First-principles data

With PBE+D3(BJ), we obtain for GaInSeTe [Cm] an enthalpy of formation of -0.38 eV atom⁻¹.
With MACE-MPA-0 (machine-learned potential), we obtain for a (100) slab of AgCu2Al3O6 (silver copper aluminum oxide) [C2/m] (6.5 Å film) a surface formation energy of 2.36 J m-2.